When the reaction OctSH → C8H17S* + H* (by S-H scission, opening one of the surface's Si-O bonds; OctSH = 1-octanethiol) on methylated amorphous SiO₂ with 2.8 Si-CH₃/nm² and 1.4 OH/nm² (model of SiOCH) (2.90 nm² supercell) is calculated with r2SCAN+rVV10 (remark: one patch of a glass that a learned potential made; the slab may have a lower form), the QTAIM charge of the reacting Si atom at the transition state is 3.25 e, the QTAIM charge of the reacting O atom at the transition state is -1.56 e, the QTAIM charge of the reacting S atom at the transition state is -0.54 e and the QTAIM charge of the reacting H atom at the transition state is 0.46 e.